Simulation summary

## InBSb2 (space group R3m)
optB88-vdW results
Debye temperature from elastic wave velocities: 218.1 K

## titanium orthosilicate (space group Pmma, No. 51)
PBE results
Debye temperature from elastic wave velocities: 460.4 K

## lonsdaleite silicon
PBE results
Debye temperature from elastic wave velocities: 626.7 K
measured: Si (3-layer polytype, Fd-3m): Debye temperature = 625 K (calorimetric, fitted where Cm = half of 3R)

## ordered InP₀.₇₅Sb₀.₂₅ (space group Amm2, No. 38)
LDA results
Debye temperature from elastic wave velocities: 263.4 K

## lithium bismuthate (space group R3c, No. 161)
PBEsol results
Debye temperature from elastic wave velocities: 432.2 K

## PdCoOSe (space group R3m, No. 160)
PBEsol results
Debye temperature from elastic wave velocities: 294.7 K

## PdIn (space group Pm-3m)
PBE results
Debye temperature from elastic wave velocities: 212.6 K

## Al₃As₂Sb (space group Imm2, No. 44)
PET-OMat-S (machine-learned potential) results
Debye temperature from elastic wave velocities: 342.6 K

## Sn3Si5 (space group Pm)
PET-OMAD-S (machine-learned potential) results
Debye temperature from elastic wave velocities: 313.4 K

## ordered Sn₁.₅Ge₁.₅N₄ (space group R3̄m, No. 166)
PBE results
Debye temperature from elastic wave velocities: 608.9 K

## ordered Cd₀.₅Zn₀.₅Te (space group R3m, No. 160)
bond-order (force field) results
Debye temperature from elastic wave velocities: 191.4 K

## TiTaC2 (space group P4/mmm)
r2SCAN results
Debye temperature from elastic wave velocities: 706.9 K

## ordered Zn₀.₅Cd₀.₅Se₀.₇₅Te₀.₂₅ (space group P3m1, No. 156)
PBEsol results
Debye temperature from elastic wave velocities: 206.0 K

## RuCuTi₂ (space group P4/mmm, No. 123)
PBEsol results
Debye temperature from elastic wave velocities: 405.6 K

## B₃As₂Sb (space group Imm2, No. 44)
PET-MAD-S 1.6 (machine-learned potential) results
Debye temperature from elastic wave velocities: 577.5 K

## ordered Ga₀.₈Al₀.₂P (space group Cm, No. 8)
SevenNet-0 (machine-learned potential) results
Debye temperature from elastic wave velocities: 336.6 K